Calculations on ZrTi2O6 (No. 5) with PBEsol yield a volume per atom of 21.1 A^3/atom. With SevenNet-0 (machine-learned potential), we obtain for NiPtAsI (No. 156) a volume per atom of 19.8 A^3/atom. With MACE-MPA-0 (machine-learned potential), we obtain for Ru2CoCu (No. 47) a volume per atom of 12.6 A^3/atom. Calculations on NaLaZr2O6 (No. 44) with PBEsol yield a volume per atom of 13.4 A^3/atom.